Simulation summary

## Mg5Pd2Ga5 (space group C2/m)
DFT-r2SCAN results
ρ: 5.26 g/cm³
decomposition energy ΔEd (compound minus competing phases): 24 meV atom⁻¹
cohesive energy of the solid: 2.95 eV atom⁻¹
total DOS at the Fermi energy: 0.27 per eV per atom